[DFT-r2SCAN] Sn4Pt3NiSr2 (space group P-4m2, tetragonal): nearest neighbours (Ni–Sn) = 2.63 Å, nearest neighbours (Pt–Sn) = 2.63 Å, nearest neighbours (Sr–Ni) = 3.47 Å
[r²SCAN shifted to the HSE06 gap] CrAgSe2 (space group P6_3/mmc, hexagonal): refractive index at long wavelengths = 2.97, electronic permittivity = 8.84, refractive index at 589 nm = 3.54, birefringence at long wavelengths = 0.082, birefringence at 589 nm = 0.161, onset of direct absorption at 1 per μm = 1.86 eV
[DFT-HSE06] C2HN3 (space group Cmc21): theoretical least direct gap = 6.45 eV, theoretical band gap with spin-orbit coupling = 6.10 eV
[r²SCAN+rVV10] C8H18N12 (space group P-1, triclinic): theoretical least direct gap = 3.90 eV